Task: estimate the SevenNet-l3i5 (machine-learned potential) result for GaNi2La2As (P-6m2).
Answer: bulk modulus 84 GPa

Task: estimate the PBEsol0 result for SnHfZn2O6 (R3).
Answer: bulk modulus 183 GPa

Q: What does PET-MAD-S 1.6 (machine-learned potential) give for Mo3NbTi4C4 (R3m) (remark: doubtful: the cell is unstable against strain in DFT)?
A: The bulk modulus is 197 GPa.

Task: estimate the GGA-PBEsol result for Al2Ni3Ta (P4/mmm).
Answer: bulk modulus 192 GPa

Task: estimate the GGA-PBEsol result for Lu4C2SbAs (P-6m2).
Answer: bulk modulus 101 GPa

Q: What does HSE06 hybrid DFT give for GaPd4 (Cmmm)?
A: The bulk modulus is 146 GPa.

Q: What does PET-OMAD-S (machine-learned potential) give for SeO2 (P212121)?
A: The bulk modulus is 17 GPa.

Task: estimate the PET-OMat-S (machine-learned potential) result for MoWAl (Cmcm).
Answer: bulk modulus 199 GPa

Q: What does GGA-PBEsol give for CoPtNi2 (P4/mmm)?
A: The bulk modulus is 238 GPa.

Task: estimate the MACE-MPA-0 (machine-learned potential) result for CuInLa2 (Fm-3m).
Answer: bulk modulus 48 GPa

Task: estimate the PET-OMat-S (machine-learned potential) result for Au2Pd3Ba (P6/mmm).
Answer: bulk modulus 92 GPa

Task: estimate the GGA-PBEsol result for YAcK2Se4 (P2/m).
Answer: bulk modulus 35 GPa

Q: What does PET-OMat-S (machine-learned potential) give for LaCu2Ga2 (I4/mmm)?
A: The bulk modulus is 81 GPa.

Task: estimate the PET-OMat-S (machine-learned potential) result for MnV3Zr2 (R-3m).
Answer: bulk modulus 140 GPa

Q: What does HISS+SOC give for GaIn3SeS3 (Pm)?
A: The bulk modulus is 21 GPa.

Task: estimate the MACE-MPA-0 (machine-learned potential) result for FeV2 (Cmcm).
Answer: bulk modulus 194 GPa